Within the filling of voids (r2SCAN), tetragonal LiSc2Ti2N5 in No. 76 (element: Cu) is found to have an inserted Cu per f.u. of 1.